First-principles data

Formula; Space group; System; Functional; Remark; Result
wurtzite AlN; P63mc; K on Al's site, charge +1, spin 3/2, about C3v symmetry, nucleus: Al with 4 N at 1.86 to 1.89 Å, 1.89 Å from the atom with the most spin, mean of 6 alike; PBEsol on HSE06 geometries; "a state with opposed spins is lower; the ground state is unsure; the sign means little, as η is near 1"; ²⁷Al quadrupolar coupling constant 3.61 MHz
theta-Al2O3; C2/m, #12; complex of a substitutional Hf impurity at the Al site and a vacant Al site, charge 0, spin 1, on the Al site with 4 O at a mean 1.77 Å and the Al site with 4 O at a mean 1.77 Å, about Cs symmetry, nucleus: Al with 4 O at 1.75 to 1.79 Å, 3.19 Å from the atom with the most spin, mean of 2 alike; DD-PBE0 on HSE06 geometries; the ground state is unsure; "²⁷Al quadrupolar coupling constant 5.58 MHz; local spin population from Voronoi analysis -0.001 electrons"